Calculated properties

crystal; space group; system; theory; remark; energy of substitution [eV]
CdHg2Te3; Pm; Au substituting for Cd (site 1 of 2), 1 in 4; PET-OMAD-S (machine-learned potential); -; 1.15
Hg2Zn5Se2Te5; P1; Bi substituting for Hg (next to 4 Te), 1 in 4; HSE06; doubtful: it includes the strain energy of another functional's geometry; 1.74
Ti3InN; Pm-3m; calcium substitutional on indium (Ca_In), 1-in-8 replacement; r2SCAN; -; 2.88
VMo2CrN4; P-6m2; niobium substitutional on molybdenum (Nb_Mo), 1-in-8 replacement; PET-MAD-S 1.6 (machine-learned potential); -; -1.21
TaNbAsP; Pc; zirconium substitutional on tantalum (Zr_Ta) (site 1 of 2), 1-in-8 replacement; r2SCAN+rVV10; doubtful; -0.78
stannite Cu2CdGeTe4; -; silver substitutional on copper (Ag_Cu), 1-in-8 replacement; PBEsol; -; 0.14
Ga4Al3As7; Imm2; silicon substitutional on arsenic (Si_As) (site 4 of 7), 1-in-14 replacement; r2SCAN; -; 1.73
discandium carbide; P-3m1; cadmium substitutional on scandium (Cd_Sc), 1-in-18 replacement; PET-MAD-S 1.6 (machine-learned potential); -; 1.28